DFT results

According to PET-OMat-S+D3(BJ) (machine-learned potential), Sn2GeSe6 [C2/m] (remark: without LO-TO splitting) has a highest zone-center phonon frequency of 252 cm⁻¹. At the GGA-PBEsol level, Sn2Sb2Se2Te3 [Cm] shows a density of 6.165 g/cm³, a mean distance to the nearest neighbour of 2.870 Å, a lattice constant a of 13.43 Å, a lattice constant b of 6.019 Å, a lattice constant c of 9.456 Å and a β of the conventional cell of 133.9 °. At the rev-vdW-DF2 level, the (110) surface plane of ordered Sc0.5In0.5N [P4/mmm] (thickness t = 9.1 Å) (remark: doubtful: it includes the strain energy of another functional's geometry) shows a surface energy of 1.14 J/m². According to r2SCAN+rVV10, a sheet of TaReS4 [Pm] (2 layers) (remark: doubtful) has an electron affinity of 4.57 eV.